r2SCAN+rVV10 gives zircon-type ZrSiO4(110) with a fcc Pb(110) overlayer (remark: this method failed a lab check: work of separation) a work of separation of 0.318 J/m².

r²SCAN gives Mg2Ge2AsP3 (space group C2) a bulk modulus of 68 GPa.

r2SCAN+rVV10 with HSE06 band edges predicts that the rhombohedral YOF(0001)/rhombohedral CaUO4(01-12) interface has a valence offset (film less substrate) of 0.346 eV and a conduction offset (film less substrate) of 3.42 eV.

r2SCAN+rVV10 predicts that hexagonal Ru(0001) with a cubic SrMg(110) overlayer, fit 3 has a work of separation of 2.64 J/m², a shortest distance across of 2.67 Å and a contact potential of -2.15 eV.

HSE06 + spin-orbit coupling predicts that Al0.4375Ga0.5625As/Ge on Al0.3125Ga0.6875As(110) has a hole barrier from the first layer into the second of -0.881 eV, a calculated first layer's gap of 1.91 eV and a calculated second layer's gap of 0.700 eV.

r2SCAN+rVV10 gives hexagonal MoN(10-11) with a hexagonal AlB2(10-11) overlayer a work of separation of 2.77 J/m², a shortest distance across of 1.53 Å and a contact potential of 0.555 eV.

r2SCAN+rVV10 with HSE06 band edges gives monolayer MoSeS stacked on monolayer In2Se3-tet an electron barrier from the lower sheet into the upper of -0.362 eV.

r2SCAN+rVV10 with HSE06 band edges gives the trigonal GaPO4(0001)/rhombohedral ZnPdF6(0001) interface a valence offset (film less substrate) of 1.86 eV and a conduction offset (film less substrate) of 4.67 eV.

r²SCAN gives Sc6Sn2O (space group P-3m1) (remark: the crystal is unstable) an energy given off on taking up solid Mg of 0.20 eV per Mg atom.

r2SCAN+rVV10 with HSE06 band edges gives the rock-salt MgO(100)/cubic HfPdSn(100) interface a valence offset (film less substrate) of -2.89 eV and a conduction offset (film less substrate) of 3.22 eV.

r2SCAN+rVV10 gives hexagonal Na3Sb(0001) with a cubic HfO2(111) overlayer a work of separation of 0.354 J/m², a shortest distance across of 2.40 Å and an interface dipole of 0.366 eV.

r2SCAN+rVV10 predicts that Fm-3m NaCl(100) on Fm-3m ScN(100) has a work of separation of 0.327 J/m², a shortest distance across of 2.73 Å and an interface dipole of -0.499 eV.

r2SCAN+rVV10 with HSE06 band edges gives Cmcm KCuO2(110) on Immm CsO(011) a valence offset (film less substrate) of -1.69 eV and a conduction offset (film less substrate) of -1.97 eV.

r2SCAN+rVV10 predicts that chalcopyrite CuAlTe2(001) with a tetragonal Ba2ZnN2(001) overlayer, fit 2 has a shortest distance across of 2.60 Å and an interface dipole of -3.18 eV.

r2SCAN+rVV10 predicts that P42/mnm IrO2(100) on Fm-3m CeO2(110) has a shortest distance across of 1.90 Å and an interface dipole of 2.43 eV.

r2SCAN+rVV10 gives rutile CoF2(110) with a pyrite-type PdSb2(100) overlayer (remark: this method failed a lab check: work of separation) a work of separation of 0.677 J/m².

r2SCAN+rVV10 gives cubic AgBr(100) with a hexagonal LaSeF(10-10) overlayer a work of separation of 0.674 J/m², a shortest distance across of 2.49 Å and an interface dipole of -0.914 eV.

r2SCAN+rVV10 gives cubic InP(110) with a half-Heusler NbFeSb(110) overlayer a work of separation of 2.51 J/m², a shortest distance across of 2.21 Å and an interface dipole of -0.0969 eV.

r2SCAN+rVV10 with HSE06 band edges predicts that monolayer HfSSe stacked on monolayer PtSeS has an electron barrier from the lower sheet into the upper of -0.208 eV.

r2SCAN+rVV10 with HSE06 band edges predicts that hexagonal V2AlC(0001)/cubic ZnS(110), fit 3 (remark: this method failed a lab check: a barrier's change between two metals on one substrate) has an electron barrier of 0.812 eV and a hole barrier of 2.59 eV.

r2SCAN+rVV10 with HSE06 band edges gives the hexagonal MoTe2(0001)/tetragonal Ba2PbO4(001) interface a valence offset (film less substrate) of 0.423 eV and a conduction offset (film less substrate) of -0.778 eV.

r2SCAN+rVV10 with HSE06 band edges gives hexagonal Ti5Si3(10-10)/monoclinic As2Te3(001) (remark: this method failed a lab check: a barrier's change between two metals on one substrate) an electron barrier of 0.0408 eV and a hole barrier of 0.624 eV.

r²SCAN gives the Se impurity in Ni at T = 600 K a free energy of segregation to grain boundaries of -0.925 eV, a segregation energy at the deepest site of -1.21 eV and a volume added per dissolved atom of 4.75 Å³.

r2SCAN+rVV10 predicts that tetragonal Nb4N5(001) with a cubic V3Si(100) overlayer has a work of separation of 3.44 J/m², a shortest distance across of 1.94 Å and a contact potential of 0.759 eV.